- non-crystalline InGaZnO4 formed by cooling at 3 kelvin per picosecond, O atom (bonded to 2 In and 1 Zn; 3.14 Å from the defect) at an O vacancy holding one H (charge +1; as H on metal; the missing O was bonded to 2 Ga and 2 Zn; nearest metals Zn at 1.6 Å, Zn at 2.2 Å, Ga at 2.3 Å, Ga at 2.6 Å and Ga at 3.5 Å): LAK on r2SCAN geometries (remark: such values missed their lab check; a learned potential made the glass) quadrupole coupling C_Q of ¹⁷O 4.59 MHz